crystal & symmetry & functional & result \\
\hline
Ti$_3$V$_3$Sn$_2$ & R32, no. 155 & r2SCAN & states at the Fermi level 0.86 per eV per atom \\
YAu$_7$Ga$_5$ & Imm2, no. 44 & r2SCAN & plasma frequency 4.16 eV; rms Fermi velocity 7.36 ×10⁵ m/s; resistivity times mean free path 22.2 ×10⁻¹⁶ Ω m²; lowest plasma frequency 3.59 eV; highest plasma frequency 5.09 eV; resistivity times mean free path along best axis 16.1 ×10⁻¹⁶ Ω m² \\